When USnS [P4/nmm] is calculated with PBEsol, the mean atomic volume is 21.3 Å3/atom.

When Nb3Cr3Ge2 [R32] is calculated with PBEsol, the formation enthalpy is -0.21 eV atom⁻¹.